With HSE06, we obtain for C-on-O substitutional defect near the amorphous SiO2/amorphous InGaZnO4 heterointerface (d_int = 5.4 Å (in a-InGaZnO4, from interface #1)) (remark: one site in one model; the glass itself may hold the carrier; includes a wider rearrangement of the stack; a lower state of another sort isn't counted; an unsure charge correction; its depth differs with its charge; this method missed its lab check) a (+6/+4) charge transition level above the a-InGaZnO4 VBM of 2.27 eV.

Calculations on In-on-Al substitutional defect near the amorphous Al2O3/amorphous InGaZnO4 heterointerface (interface 1, depth 0.2 Å into a-InGaZnO4, 5 oxygen neighbors) with HISS (remark: one site in one model; a metastable level in HSE06; involves a charge at which the stack's own anions bond to each other; the same calculation in HSE06 missed its lab check) yield a (+2/+1) charge transition level above the a-InGaZnO4 VBM of 2.38 eV.

With HISS, we obtain for Mg_Ga-H complex near the a-HfO2/a-InGaZnO4 interface (d_int = 3.1 Å (in a-InGaZnO4, from interface #1)) (remark: one site in one model; a metastable level in HSE06; the glass itself may hold the carrier; involves a charge at which the stack's own anions bond to each other; its depth differs with its charge; the same calculation in HSE06 missed its lab check) a (+2/+1) charge transition level above the a-InGaZnO4 VBM of 3.41 eV.